Calculated properties

MoWSi4 (P4/nmm); r2SCAN+rVV10; calculated VBM–CBM gap: 0.0 eV
C6Cl2N2S4 (#14); HSE06+D3(BJ); calculated VBM–CBM gap: 1.3 eV
Cs2KVBr6 (#225), in the unit cell of Cs2KVCl6; AM05; calculated VBM–CBM gap: 0.0 eV
Cd4Mg2SeTe5 (#8); revPBE0; calculated VBM–CBM gap: 2.6 eV